Computed values

| crystal | symmetry | system | theory | result |
|---|---|---|---|---|
| HfTiGe2Si2 | F222 | +0.8% (010) biaxial strain | PBE | longest Ti bond length in the first coordination shell 2.926 Å; out-of-plane strain ε⊥ for the (010) orientation -0.219 % |
| TiBr4 | C2/c | +1.2% (001) biaxial strain | r2SCAN+D3(BJ) | longest Ti bond length in the first coordination shell 2.732 Å; out-of-plane strain ε⊥ for the (001) orientation -0.397 % |
| Ti3WSi8 | Amm2 | +1% uniaxial strain along [100] | PBE | longest Ti bond length in the first coordination shell 2.810 Å; strain averaged over the two transverse directions -0.322 % |
| TiPdSi2 | Pmc21 | uniaxial strain ε = -1.2% along [001] | PBEsol | longest Ti bond length in the first coordination shell 2.814 Å; strain averaged over the two transverse directions 0.403 % |
| SrPbTi2O6 | Pmm2 | P = 8 GPa | PBE | longest Ti bond length in the first coordination shell 1.972 Å; relative volume change -14.04 % |
| HfZr2TiO8 | C222 | +1% biaxial strain in the (001) plane | r2SCAN | longest Ti bond length in the first coordination shell 2.033 Å; out-of-plane strain ε⊥ for the (001) orientation -1.191 % |
| TiSnTe4 | P2/m | uniaxial strain ε = +1% along [010] | PBE+D3(BJ) | longest Ti bond length in the first coordination shell 2.775 Å; strain averaged over the two transverse directions -0.259 % |
| ZrTiSi4 | Amm2 | +1% (001) biaxial strain | PBE | longest Ti bond length in the first coordination shell 2.803 Å; out-of-plane strain ε⊥ for the (001) orientation -0.776 % |
| Ti4TaGa4Al | C2/m | +1% uniaxial strain along [001] | PBE | longest Ti bond length in the first coordination shell 2.880 Å; strain averaged over the two transverse directions -0.293 % |
| Ti3VO8 | Cmmm | +2.4% (100) biaxial strain | PBEsol | longest Ti bond length in the first coordination shell 2.042 Å; out-of-plane strain ε⊥ for the (100) orientation -0.870 % |
| TiSiO4 | P2 | uniaxial strain ε = +1.5% along [010] | r2SCAN | longest Ti bond length in the first coordination shell 1.820 Å |
| HfTi3O8 | Pmmm | uniaxial strain ε = +0.8% along [010] | r2SCAN | longest Ti bond length in the first coordination shell 2.026 Å; strain averaged over the two transverse directions -0.117 % |